Simulation summary

When HgO (mercuric oxide) [P3_221, No. 154] (biaxially strained by +1.5% in the (11-20) plane) is calculated with r2SCAN+D3(BJ) (remark: without LO-TO splitting), the highest zone-center phonon frequency is 600 cm-1.
We ran GGA-PBEsol on BiFTe [P6_3mc, No. 186] (remark: without LO-TO splitting) and found that its highest zone-center phonon frequency is 212 cm-1.
We ran HSE06 on BaCu2Mg [R-3m, No. 166] (remark: without LO-TO splitting) and found that its highest zone-center phonon frequency is 256 cm-1.
When LiCaAs [P4/nmm] is calculated with SevenNet-l3i5 (machine-learned potential) (remark: doubtful: it relaxed to a cell whose proportions differ from the given one's by over 8%; without LO-TO splitting), the highest zone-center phonon frequency is 343 cm-1.
We ran SevenNet-l3i5 (machine-learned potential) on Fe2Rh [Fd-3m] (remark: without LO-TO splitting) and found that its highest zone-center phonon frequency is 462 cm-1.
We ran PET-OMat-S (machine-learned potential) on MgHg3ZnTe5 [R3m] (at 3 GPa) (remark: without LO-TO splitting) and found that its highest zone-center phonon frequency is 278 cm-1.
When BeTe4Zn3 [R3m, No. 160] (shear strain of +6.75% between the [1-100] and [0001] directions) is calculated with r²SCAN (remark: without LO-TO splitting), the highest zone-center phonon frequency is 462 cm-1.
We ran GGA-PBEsol on B2Co3Ga2 [Cmmm, No. 65] (remark: without LO-TO splitting) and found that its highest zone-center phonon frequency is 879 cm-1.
We ran HSE06+D3(BJ) on HfSnPtSe6 [R3] (at 3 GPa) (remark: without LO-TO splitting) and found that its highest zone-center phonon frequency is 247 cm-1.
We ran r²SCAN on Ag2MgSnTe4 [I-4, No. 82] (remark: without LO-TO splitting) and found that its highest zone-center phonon frequency is 248 cm-1.
When CdHg2ZnS4 [I-42m] is calculated with PET-OMAD-S (machine-learned potential) (remark: without LO-TO splitting), the highest zone-center phonon frequency is 297 cm-1.
We ran SevenNet-l3i5 (machine-learned potential) on Au2BaGa [R-3m, No. 166] (remark: without LO-TO splitting) and found that its highest zone-center phonon frequency is 118 cm-1.
We ran PET-OMat-S (machine-learned potential) on BaNiLiGa [R3m] (remark: without LO-TO splitting) and found that its highest zone-center phonon frequency is 393 cm-1.
We ran r²SCAN on Al7P3AsSb3 [R3m] (remark: without LO-TO splitting) and found that its highest zone-center phonon frequency is 448 cm-1.
We ran GGA-PBEsol on MgRhZr2 [P4mm, No. 99] (+1% [110] uniaxial strain) (remark: without LO-TO splitting) and found that its highest zone-center phonon frequency is 284 cm-1.
When Hg3SSe2 [P3m1, No. 156] (at 4 GPa) is calculated with GGA-PBEsol (remark: without LO-TO splitting), the highest zone-center phonon frequency is 290 cm-1.